Calculated properties

According to DD-RSH-CAM, Pb(In) in InAl3As4 (space group #215) (an ordered alloy) (remark: this method missed its lab check on levels) has a zero phonon line (hole capture at charge 0) of 1.63 eV, a relaxation energy (hole capture at charge 0) of 0.18 eV, a mean phonon energy (hole capture at charge 0) of 30 meV, a lower bound on the Huang Rhys factor (hole capture at charge 0) of 6.1, a classical barrier to nonradiative capture (hole capture at charge 0) of 2.88 eV and an emission peak if radiative (hole capture at charge 0) of 1.45 eV.
According to r2SCAN+rVV10 with HSE06 band edges, Gd on Mo's site in 2H-MoTe2 (space group P63/mmc) (remark: the carriers may be the host's own; this method missed its lab check on levels) has a zero phonon line (electron capture at charge 0) of 0.72 eV, a relaxation energy (electron capture at charge 0) of 0.08 eV and an emission width at 300 K (electron capture at charge 0) of 0.15 eV.
According to HSE06, Zr on La's site in rhombohedral LaAlO3 (space group R-3c) (remark: this method missed its lab check on levels) has a zero phonon line (hole capture at charge 0) of 4.48 eV, a relaxation energy (hole capture at charge 0) of 1.22 eV, a mean phonon energy (hole capture at charge 0) of 57 meV, a lower bound on the Huang Rhys factor (hole capture at charge 0) of 21.2, a classical barrier to nonradiative capture (hole capture at charge 0) of 2.18 eV and an emission peak if radiative (hole capture at charge 0) of 3.26 eV.
According to r2SCAN with HSE06 band edges + a polaron self-interaction correction, Zr(Al) in InAl3P4 (space group #215) (an ordered alloy) (remark: this method missed its lab check on levels) has a zero phonon line (hole capture at charge 0) of 1.58 eV, a relaxation energy (hole capture at charge 0) of 0.13 eV and an emission width at 300 K (hole capture at charge 0) of 0.20 eV.